With r2SCAN+rVV10 with HSE06 band edges, we obtain for BaTiF6(01-12)/CrSBr(001) a valence band offset Ev(BaTiF6) − Ev(CrSBr) of -3.33 eV and a conduction band offset Ec(BaTiF6) − Ec(CrSBr) of 1.58 eV.